The reaction La* + NbCl5(g) → [1 Nb in La's place, with 2 Cl adsorbed]* + LaCl3(g) at a top La atom (originally bonded to 6 O) on clean (0001) face of hexagonal-phase La2O3 (1.20 nm² cell) was studied in rev-vdW-DF2//r2SCAN+rVV10 (remark: not checked against measurements), where its ΔE of the conversion reaction equals -2.77 eV.
The reaction Ti* + 2 BBr3(g) → [2 B in Ti's place, with 2 Br adsorbed]* + TiBr4(g) at a top Ti atom (originally bonded to 5 O) on bare anatase TiO2(101) (1.55 nm² cell) was studied in rev-vdW-DF2//r2SCAN+rVV10 (remark: not checked against measurements), where its ΔE of the conversion reaction equals -3.06 eV.